Calculated properties

amorphous InGaZnO_x (In/Ga/Zn molar ratio 5/1/6), O atom (bonded to 1 In and 3 Zn; 3.13 Å from the defect) at interstitial H (charge -1; as a hydroxyl; nearest metals Zn at 2.4 Å, Ga at 2.5 Å, Zn at 2.6 Å, In at 2.8 Å and In at 3.0 Å); HSE06 on r2SCAN geometries (remark: such values missed their lab check; a learned potential made the glass; it may ionize in a larger cell; metals trap two of the electrons, and in HSE06 such forms are almost never as stable as charge +1); nuclear quadrupole coupling constant C_Q of ¹⁷O -3.19 MHz
Ti-doped Σ3 (112)[1-10] symmetric tilt grain boundary of fcc Al, substitutional solute on the Al site, 5.12 atoms nm⁻²; r2SCAN + Landauer transport (remark: this method missed its lab check on pure metals' clean boundaries; the solute changed the boundary's structure; may not be converged); RA_doped − RA_clean 0.573 fΩ m²; Sharvin-corrected specific resistance 0.911 fΩ m²; mean reflection coefficient for electrons 56.3 %; Landauer conductance per unit area 0.6178 ×10¹⁵ S/m²
MoSe2/WSe2/MoSe2 van der Waals heterostructure with the bottom-to-top stacking sequence AbA/BcB/CbC, registry given bottom first, anions in caps, strained to a shared lattice constant a; rev-vdW-DF2 with spin-orbit coupling (remark: not checked against measurements); wavefunction weight on layer 2 from the bottom at the conduction band edge Ec 36 %; wavefunction weight on layer 3 from the bottom at the conduction band edge Ec 25 %
(2×1)-reconstructed Si0.5Ge0.5(100) with each dimer atom capped by a single H, O atom (bonded to 2 Si of the surface) of reacted MoO2Cl2 (split into Cl2HMoO (with H from the slab, on Ge) and O (on Si)), surface coverage 0.82 nm⁻²; r2SCAN+rVV10 (remark: one random arrangement of the alloy; other products may be lower); O–Si bond length to the surface 1.63 Å; vertical distance above the highest heavy atom of the adsorbate-free surface -1.4 Å